According to r2SCAN+rVV10, tetragonal Ca4Sb2O(001) on top of rhombohedral MgCN2(01-12) has a work of separation of 0.493 J/m², a shortest distance across of 2.54 Å and an interface dipole of 0.800 eV. According to r2SCAN+rVV10, B1 LiF(100) on top of tetragonal BiOBr(001), lattice match 2 has a work of separation of 0.203 J/m², a shortest distance across of 3.08 Å and an interface dipole of -0.359 eV. At the r²SCAN level, Hf2ReZn (Fm-3m) shows a magnetic moment of 0.00 μB/atom. According to r2SCAN+rVV10, face-centered cubic Au(100) on top of trigonal CuScS2(11-20) (remark: this method failed a lab check: work of separation) has a work of separation of 1.17 J/m². At the r2SCAN+rVV10 level, hexagonal AlN(10-10) on top of hexagonal Si3N4(11-20) shows a work of separation of 1.93 J/m², a shortest distance across of 1.54 Å and an interface dipole of -2.75 eV. At the r2SCAN+rVV10 level, PtTe2 monolayer contacted by Cd(0001) shows a unrelaxed work of separation of 0.562 J/m², a spacing of 3.12 Å, a work function of the contact of 3.99 eV and a change of vacuum level on adding the sheet of 0.442 eV. According to r2SCAN+rVV10, cubic K2O(111) on top of rhombohedral CdCl2(0001) has a work of separation of 0.256 J/m², a shortest distance across of 3.10 Å and an interface dipole of -2.00 eV. At the r2SCAN+rVV10 level, TiO2-terminated BaTiO3(001) covered by Re(0001) (remark: this method failed a lab check: a work of adhesion's change between two substrates) shows a work of separation of 2.05 J/m², a work of adhesion (at most twice the metal's surface energy) of 2.05 J/m² and a contact angle of 111 degrees. At the r2SCAN+rVV10 level, P63/mmc Ru(10-10) on C2/c CaAl4O7(100) (remark: this method failed a lab check: work of separation) shows a work of separation of 1.41 J/m². At the r2SCAN+rVV10 level, Fm-3m MgO(100) on R-3m RbNdS2(0001) shows a work of separation of 0.142 J/m², a shortest distance across of 3.68 Å and an interface dipole of 0.124 eV. According to r2SCAN+rVV10 with HSE06 band edges, orthorhombic Ba2ZnAs2(010) with a cubic Mg2Si(110) overlayer has a valence offset (film less substrate) of 0.315 eV and a conduction offset (film less substrate) of -0.264 eV. At the r2SCAN+rVV10 with HSE06 band edges level, rhombohedral AlF3(01-12) with a hexagonal AlN(10-10) overlayer shows a valence offset (film less substrate) of 4.26 eV and a conduction offset (film less substrate) of -0.838 eV. At the r2SCAN+rVV10 level, face-centered cubic Pd(111) on top of orthorhombic In4Se3(010) shows a shortest distance across of 2.36 Å and an interface dipole of 0.761 eV. According to r2SCAN+rVV10, orthorhombic YGe3(010) on top of cubic CaS(100) (remark: this method failed a lab check: work of separation) has a work of separation of 1.55 J/m². At the r2SCAN+rVV10 level, body-centered cubic W(110) on top of cubic CoSi2(110), lattice match 4 shows a work of separation of 4.76 J/m², a shortest distance across of 2.35 Å and a contact potential of -0.159 eV. According to r2SCAN+rVV10, B1 KF(100) on top of rhombohedral Sr3P2O8(01-15), lattice match 2 has a work of separation of 0.517 J/m², a shortest distance across of 2.41 Å and an interface dipole of -1.85 eV. According to r2SCAN+rVV10, face-centered cubic Au(111) on top of cubic InAs(111)A has a shortest distance across of 2.44 Å and an interface dipole of 0.353 eV. At the r2SCAN+rVV10 level, cubic YH2(110) on top of hexagonal GaN(11-20), lattice match 3 (remark: this method failed a lab check: work of separation) shows a work of separation of 1.53 J/m². According to r2SCAN+rVV10, Fm-3m Au(111) on I4/mcm Ta2Ni(110) has a work of separation of 4.15 J/m², a shortest distance across of 2.72 Å and a contact potential of 1.35 eV. At the r2SCAN+rVV10 with HSE06 band edges level, cubic BAs(111)B with a hexagonal BN(0001) overlayer shows a valence offset (film less substrate) of -2.01 eV and a conduction offset (film less substrate) of 1.75 eV. At the r2SCAN+rVV10 level, P6222 NbGe2(10-10) on P63mc CdS(11-20) shows a shortest distance across of 2.40 Å and an interface dipole of -0.887 eV. According to r2SCAN+rVV10, rutile-type IrO2(110) on top of orthorhombic HfSi2(001) has a work of separation of 3.32 J/m², a shortest distance across of 1.61 Å and a contact potential of 1.70 eV. At the r2SCAN+rVV10 level, I41/amd YPO4(100) on I41/amd ScVO4(100) shows a work of separation of 1.77 J/m², a shortest distance across of 2.18 Å and an interface dipole of -0.297 eV. At the r2SCAN+rVV10 with HSE06 band edges level, PbFCl-type LaSF(001) with a tetragonal BiOI(001) overlayer, lattice match 2 shows a valence offset (film less substrate) of -0.0892 eV and a conduction offset (film less substrate) of -0.431 eV.